optPBE-vdW gives CsRbCu$_4$V$_2$S$_8$ (space group Pm) a ΔH$_{mix}$ relative to RbCu$_2$VS$_4$ (Ama2) and CsCu$_2$VS$_4$ (Ama2) of 1.284 meV atom⁻¹.